When Li4NH (I41/a) is calculated with r2SCAN meta-GGA, the mean longitudinal polar phonon is 80 meV.